DFT results

When AcBi12Sc11O36 (space group P1, No. 1) is calculated with DFT (r2SCAN), the magnetization M is 0.00 μ_B/atom. We ran DFT (r2SCAN) on KHf4Ta5C8Sb2 (space group R-3m, No. 166) and found that its bulk modulus K is 169 GPa.